Computed values

[harmonic transition-state theory on rev-vdW-DF2] reaction Co(tmeda)Cl2* → Co(CH3N(CH3)CH2CHN(CH3)CH3)Cl2* + H* on Co(0001), tmeda: tetramethylethylenediamine (remark: this method missed its lab check on barriers; a bond is so stretched that an adsorbate may be little more than its pieces; the barrier may be far too high, as the path may not begin at the reactant's lowest pose; it probably has a faster way to split; further bonds break past the saddle): log₁₀ of the forward rate constant kf (s⁻¹) at 200 °C = -14.6, log₁₀ of the forward rate constant kf (s⁻¹) at 300 °C = -10.0, log₁₀ of the forward rate constant kf (s⁻¹) at 400 °C = -6.7